Task: estimate the HISS result for interstitial-type O defect near the boundary of non-crystalline La2O3 on non-crystalline SiO2 (1.8 Å from interface 1 in a-La2O3, bonded to 4 La for q = +2 and to 4 La for q = -2) (remark: one site in one model; shallow levels aren't counted; includes a wider rearrangement of the stack; the defect moves or rebonds away from this site; its depth differs with its charge).
Answer: stable charge with the Fermi level at the VBM of amorphous La2O3 2 e and stable charge with the Fermi level at the CBM of amorphous La2O3 -2 e

Task: estimate the HISS result for interstitial-type H defect near the boundary of non-crystalline La2O3 on non-crystalline HfO2 (amorphous La2O3 layer, 0.1 Å away from interface 1, bonded to 1 oxygen when the charge is +1, and to 1 hafnium and 2 lanthanum when it is -1) (remark: one site in one model; shallow levels aren't counted).
Answer: stable charge with the Fermi level at the VBM of amorphous La2O3 1 e and stable charge with the Fermi level at the CBM of amorphous La2O3 -1 e